{"compound": "Mo12Al3Si", "space_group": "Pmmm, No. 47", "method": "r2SCAN meta-GGA", "electric field gradient Vzz at Si [×10²¹ V/m²]": -0.21, "Si quadrupolar asymmetry parameter ηQ": 0.45}
{"compound": "AuHf4N3", "space_group": "P63/mmc", "method": "r2SCAN meta-GGA", "maximum ρλ over the transport axes [×10⁻¹⁶ Ω m²]": 36.2}